DFT results

With DFT (r2SCAN), we obtain for a C<sub>S</sub>-C<sub>S</sub> pair in tungstenite (tungsten disulfide) [P6<sub>3</sub>/mmc, #194] (2H phase, at the experimental lattice parameters, q = 0) an avg. Bader charge (3 W sites, 1.8 Å from defect center) of 1.54 e and an avg. Bader charge (11 S sites, 3.5 Å from defect center) of -0.70 e.
With transition-state theory on rev-vdW-DF2//r2SCAN+rVV10, we obtain for the reaction RuCp2 → C10H9Ru* + H* (by C-H scission; RuCp2 = bis(cyclopentadienyl)ruthenium) at a full inhibitor layer of pyridine (bound by pyridine → pyridine*; 2.5 per nm²) on Ru(0001) (clean surface) (cell footprint 1.57 nm², gas pressure set to 10 Pa) (remark: not checked against measurements; the inhibitors move aside, over an unknown barrier; with estimated vibrations) an activation energy for reaction out of the adsorbed state from the Arrhenius equation at 250 °C of 1.15 eV, a base-10 logarithm of the unimolecular rate constant from the adsorbed state in s⁻¹ at 250 °C of 1.0, a log10 of the back-reaction rate constant in s⁻¹ at 250 °C of 5.3 and a log10 of the reaction probability per surface collision at 250 °C of -10.0.
With RPBE//r2SCAN+rVV10, we obtain for the etch step (*O)2SiF2 + HF(g) + HF(g) → (*O)SiF3 + *OH + HF(g) (HF breaking the Si-O back bond, with a second HF as the proton's relay; once the site has reacted with 1 HF) on α-cristobalite SiO<sub>2</sub>(101) with a single-silanol density of 4.9 × 10^14 cm⁻² (surface unit cell of 1.63 nm²) (remark: not checked against measurements) a total co-adsorption energy of the two molecules in the initial state, negative for binding of -0.67 eV, a reaction energy from the separated reactants to the separated products of -0.03 eV, a lowest reaction energy found among the sites, separated reactants to separated products of -0.29 eV, a reaction energy from the separated reactants to the adsorbed products, before desorption of -0.25 eV and a desorption energy (E<sub>des</sub>) of the gas-phase product of 0.22 eV.
Calculations on Ru on Ga's site in wurtzite GaN [P63mc] (net spin 0 μB at charge +1 and 1 μB at charge 0) with HISS yield a ΔQ (+1/0) of 1.49 amu^½ Å and a max. atomic displacement, +1/0 of 0.14 Å.
Calculations on a Zn atom (bonded to 2 O of the surface) of the adsorbed product of the step O-H* + O-ZnEt* → (O)2Zn* + C2H6 (earlier: ZnEt2 binds at O-H and loses Et as C2H6) on a-InGaZnO<sub>4</sub> (6.9 OH/nm²) (adsorbate coverage of 0.86 per nm²) with r2SCAN ΔSCF on r2SCAN+rVV10 geometries (remark: its lab check passed, but had no case like this; one small patch, and a learned potential made the glass; the surface is metastable, as it has a lower form; the product may have lower forms) yield a zinc 2p3/2 core-electron binding energy shift (ΔCEBE) from the same level in the substrate of 1.82 eV, a Zn 2p3/2 core-level shift excluding final-state screening, relative to the same line of the substrate of 1.75 eV and a screening component of the substrate-referenced zinc 2p3/2 binding-energy shift of 0.07 eV.
Calculations on substitutional defect (CH)_S in an unsupported 2H-MoS<sub>2</sub> monolayer with r2SCAN+rVV10 (remark: a lower bound, as the guest's own compounds aren't counted; not checked against measurements) yield a formation energy of the neutral defect under Mo-rich conditions, with C from graphite and H from H<sub>2</sub> gas of 1.40 eV and a formation energy of the neutral defect under S-rich conditions, with C from graphite and H from H<sub>2</sub> gas of 2.79 eV.
Calculations on the reaction [C2H2O2]H* + RuO4 → [C2H2O2]ORuO2(OH)* at a full inhibitor layer of acetic acid (bound by AcOH → C2H3O2* + ½ H2; 6.7 per nm²) on bare Cu(111) (1.48 nm² cell, gas at 10 Pa) with transition-state theory on r2SCAN+rVV10 (remark: not checked against measurements; from a constrained structure, not a true saddle; the adsorbed precursor is ionized, so this holds only at about one per cell; the product can fall back, so it assumes a further step that takes 1 s; with estimated vibrations) yield a log10 of the net rate per site in s⁻¹ at 150 °C, ignoring competing reactions of -0.3, a log10 of the net rate per site in s⁻¹ at 250 °C, ignoring competing reactions of -2.8 and a log10 of the net rate per site in s⁻¹ at 350 °C, ignoring competing reactions of -4.4.
With HSE06-D3(BJ)//r2SCAN+rVV10, we obtain for the reaction Si-H* + GeH4 → Si-GeH3* + H2 on Si(100)-(2×1) with H-Si-Si-H surface dimers (one H per dimer atom) (1.18 nm² surface unit cell) (remark: r2SCAN+rVV10 missed its lab check on barriers; a lower path may exist) an energy barrier with respect to the adsorbed state of 2.40 eV and a transition-state energy relative to the separated reactants of 2.11 eV.